crystal & space group & system & method & remark & result \\
\hline
amorphous InGaZnO4 of low density (4.75 g/cm³) & - & Zn atom (bonded to 4 O; 1.97 Å from the defect) at an O vacancy (charge +2; the missing O was bonded to 1 In, 1 Ga and 1 Zn; nearest metals Zn at 2.0 Å, In at 2.3 Å, Ga at 2.9 Å, Zn at 3.2 Å and Ga at 3.3 Å) & DFT (r2SCAN) & such values missed their lab check; a learned potential made the glass & C_Q (e²qQ/h) of ⁶⁷Zn 26.3 MHz; η (EFG) 0.47 \\
vapor-phase abstraction reaction of TiF$_{4}$ with hydrogen atoms producing TiF$_{3}$ and HF & - & - & transition-state theory with Eckart tunneling on ωB97M-V//ωB97X-D3(BJ) & not checked against measurements & log10 of the per-collision reaction probability at 100 °C in the high-pressure limit -12.5; log10 of the per-collision reaction probability at 200 °C in the high-pressure limit -10.2; log10 of the per-collision reaction probability at 300 °C in the high-pressure limit -8.7; log10 of the per-collision reaction probability at 400 °C in the high-pressure limit -7.6 \\
gaseous Al(allyl)2⁺ & - & singlet, cation of: bis(allyl)aluminium & ωB97X-D3(BJ) & - & Hirshfeld partial charge on aluminum 0.59 e; Hirshfeld charge on each allyl ligand 0.20 e \\
the gas-phase reaction Ti(NMe2)4 + H2 → TiH(NMe2)3 + HNMe2 & - & - & ωB97M-V//PBE0-D3(BJ) & not checked against measurements & enthalpy change of the reaction at 298 K 81.3 kJ mol⁻¹; Gibbs energy change on reaction at 298 K and 1 bar 67 kJ mol⁻¹; Gibbs energy change on reaction at 500 K and 1 bar 56 kJ mol⁻¹; Gibbs energy change on reaction at 700 K and 1 bar 45 kJ mol⁻¹ \\
antipolar o-HfO$_{2}$ (011) film (Pbca, freestanding, 8 cation layers thick) & - & H$_{2}$O adsorbed on both surfaces at 3 per 72 Å² each, indexed to lattice parameters 10.0, 5.2 and 5.0 Å & r²SCAN+rVV10 & not checked against measurements & bulk-referenced out-of-plane strain between cation planes 1 and 2 (labeled from the surface, two-face average) -4.2 %; bulk-referenced out-of-plane strain between cation planes 2 and 3 (labeled from the surface, two-face average) 2.2 %; bulk-referenced out-of-plane strain between cation planes 3 and 4 (labeled from the surface, two-face average) -0.8 %; bulk-referenced out-of-plane strain between cation planes 4 and 5 (labeled from the surface, two-face average) 0.7 % \\
cassiterite (tin dioxide) & - & V$_{\mathrm{Sn}}$–H$_{\mathrm{i}}$, charge -3, atom: O with 2 Sn at 1.93 to 1.95 Å, 2.2 Å from the defect & DFT (r2SCAN) & - & ground-state q$_{Bader}$(O) -1.25 e; Bader charge difference Δq of O (defective minus pristine crystal) 0.04 e \\
amorphous SiO$_{2}$ with a surface concentration of 1.4 free –OH sites/nm² & - & etch step (*O)3Si(OH) + HCl(g) → (*O)3SiCl + H2O(g) (HCl replacing OH), scission of the 1.62 Å bond at the Si with starting Si-O bonds of 1.62, 1.64, 1.64 and 1.66 Å, in-plane cell area 1.45 nm² & r²SCAN+rVV10 & this method missed its lab check on barriers; one patch of a glass that a learned potential made; one site of one small amorphous model; other bonds change too; the surface is metastable, as it has a lower form & E(TS) − E(adsorbed reactants) 1.15 eV; TS energy relative to isolated reactants 0.76 eV; ΔE‡_rev (adsorbed products → TS) 0.99 eV \\
the reaction CH2C(C)C(C)CHO* → CH2C(C)C(C)CO* + H* on Ru(0001) & - & - & r²SCAN+rVV10//rev-vdW-DF2 & not checked against measurements & reaction energy for separately adsorbed reactants and products 0.16 eV \\
non-crystalline In–Ga–Zn oxide with [In]:[Ga]:[Zn] = 3:1:1 & - & Ga atom (bonded to 4 O; 3.14 Å from the defect) at interstitial H (charge -1; as H on metal; nearest metals In at 1.8 Å, Ga at 1.8 Å, In at 3.1 Å, Ga at 3.1 Å and In at 3.4 Å) & HSE06 on r²SCAN geometries & such values missed their lab check; a learned potential made the glass; usually not the lowest form at this charge; the sign means little, as η is near 1 & ⁷¹Ga NMR quadrupolar coupling parameter C_Q -9.1 MHz \\
lead(II) sulfide & No. 225 & brittle cleavage parallel to the (110) crystallographic plane, cleavage across an interplanar gap of 2.11 Å, exposing Pb and S atoms on each side & DFT (r2SCAN) & - & cohesive stress at a rigid separation of 0.15 Å 3.63 GPa; cohesive stress at a rigid separation of 0.3 Å 5.87 GPa; cohesive stress at a rigid separation of 0.45 Å 7.04 GPa; cohesive stress at a rigid separation of 0.6 Å 7.46 GPa; cohesive stress at a rigid separation of 0.64 Å 7.48 GPa; cohesive stress at a rigid separation of 0.8 Å 7.26 GPa \\
[ZnCl$_{3}$(H$_{2}$O)]- in aqueous media & - & tetrahedral, spin multiplicity 1 & B3LYP-D4/C-PCM with 12 explicit outer waters & - & average first-shell Zn–Cl distance 2.306 angstrom; mean Zn–O(water) bond distance 2.036 angstrom; number of solute–H···OH₂ hydrogen bonds to the outer waters 2; number of H-bonds accepted from outer-shell waters 7 \\
α-aluminum oxide & - & Hf$_{\mathrm{Al}}$ defect, total magnetic moment 0 μB for q = -1 and 1 μB for q = -2 & hybrid DFT (HSE06) & - & (1-/2-) level relative to the valence band maximum 7.96 eV; (1-/2-) level's depth below the conduction band minimum 0.15 eV \\
gas-phase dissociative electron attachment e⁻ + Ir(PMe3) → Ir⁻ + PMe3 & - & - & ωB97M-V//ωB97X-D3(BJ) & not checked against measurements & 0 K thermochemical limit for the reaction 1.15 eV \\
TiN(100) (clean surface) & - & reaction HBpin → C6H12BO2* + H* (by C-H scission, with the H going to the surface's N; HBpin = pinacolborane), surface cell area 1.16 nm² & r²SCAN+rVV10 & - & H–N separation at the saddle point for the bond that forms 1.23 angstrom; C–H separation at the saddle point for the bond that breaks 1.61 angstrom; lower limit of the transition-state imaginary frequency 1109 cm-1 \\
pre-reactive complex for gas-phase ligand exchange between GaF$_{3}$ and AlH(CH$_{3}$)$_{2}$ to form GaHF$_{2}$ and Al(CH$_{3}$)$_{2}$F & - & singlet state & ωB97X-D3(BJ) & - & Al–F distance (bond formed in the reaction) 1.76 angstrom; Mayer bond order (MBO) of the Al–F bond created during the reaction 0.71 \\
adsorbed SiCl$_{2}$SiCl$_{3}$ on the silicon-terminated (210) surface of TiSi (indexed with b < c < a) & - & - & r²SCAN+rVV10//rev-vdW-DF2 & the same calculation in rev-vdW-DF2 missed its lab check & formation energy (gas-phase references: HCl, SiH$_{4}$, H$_{2}$) -6.11 eV \\
B at the Ru(0001)/TiN(111) coincidence interface with N-terminated TiN & - & interfacial solute density of one atom per 1.01 nm², 16:13 surface cells in coincidence at 13.9°, TiN side strained by 0.3% and 0.3% & RPBE & the same calculation in r2SCAN missed its lab check; an idealized interface, with no sites tried inside the TiN & Rice-Wang change in work of separation per solute atom, solute on the Ru fracture surface (negative if embrittling) -0.20 eV \\
oxygen vacancy (V_O) close to the interface between amorphous HfO$_{2}$ and amorphous In$_{3}$GaZn$_{2}$O$_{8}$ & - & z = 1.2 Å into amorphous In$_{3}$GaZn$_{2}$O$_{8}$, with z = 0 at interface 1 & DFT (r2SCAN) & one site in one model; a metastable level in HSE06; the glass itself may hold the carrier; the same calculation in HSE06 missed its lab check & trap energy E$_{T}$ − E$_{V}$ for the +1/0 transition, with respect to the a-In$_{3}$GaZn$_{2}$O$_{8}$ valence band 0.81 eV \\
dissociative electron capture by gaseous W(CF$_{3}$)F$_{5}$ to give W(CF$_{3}$)F$_{4}$⁻ and atomic fluorine & - & - & PBE0-D3(BJ)//ωB97X-D3(BJ) & not checked against measurements & 0 K thermochemical limit for the reaction 1.46 eV \\
monoclinic (P21/c) ZrO2 with N on 3.12% of the anion sites and F on 3.12% of the anion sites & - & stress-free, Zr32O60N2F2 cell & DFT-PBEsol & not checked against measurements & orientationally averaged ε$_{∞}$ 5.34 \\
reactant complex of the gas-phase ligand exchange Ru(EtCp)2 + AlH3 → RuH(EtCp) + AlH2(EtCp) & - & singlet state & PW6B95-D3(BJ)//ωB97X-D3(BJ) & not checked against measurements & enthalpy relative to the separated reactants at 298 K -45.1 kJ mol⁻¹ \\
titanium disilicide & No. 70 & vacancy-mediated migration of Mg, replacing silicon, with a silicon-site vacancy as its partner, axes labelled in order of increasing length a, b, c & DFT (r2SCAN) & - & Q$_{B}$(Mg, TS) from Bader charge analysis 1.53 e; magnetic moment of Mg at the transition state 0.0 μ_B; relaxation volume ΔV$_{rel}$ at the transition state 9.6 Å3; shortest Mg-Si interatomic distance at the saddle point 2.60 angstrom; shortest Mg-Ti interatomic distance at the saddle point 2.66 angstrom \\
hydroxylated monoclinic ZrO$_{2}$ (-111) surface with a bridging OH density of 4.5 nm⁻² & - & reaction O-H* + RuCp2 → O-Ru(C5H5)* + CpH (RuCp2 = bis(cyclopentadienyl)ruthenium), in-plane cell area 1.33 nm², pressure of the gas 10 Pa & transition-state theory on optB88-vdW//r²SCAN+rVV10 & r2SCAN+rVV10 missed its lab check on sticking probabilities & Arrhenius E$_{a}$ of the reaction from the adsorbed state at 250 °C 1.76 eV; log10(k/s⁻¹) from the adsorbed state at 250 °C -4.7; log10 of the backward rate constant (s⁻¹) at 250 °C 7.3; log10 of the reactive sticking probability at 250 °C -13.8 \\
a Ga dangling bond (backed by three N) near the interface of SiO2 on GaN(1-100) & - & 0.6 Å into the GaN from interface 1 & DFT (r2SCAN) & one site in one model; shallow levels aren't counted & thermodynamically stable charge state for E$_{F}$ at the GaN valence band maximum 1 e; equilibrium charge state with E$_{F}$ at the conduction band edge of GaN 0.00 e \\